{"compound": "CH2CHCCH on the (321) surface of molybdenum", "method": "r2SCAN+rVV10//rev-vdW-DF2", "remark": "the same calculation in rev-vdW-DF2 missed its lab check", "adsorption energy E_ads (negative = bound) [eV]": -5.46, "formation energy relative to CH4(g) and H2(g) [eV]": 2.17}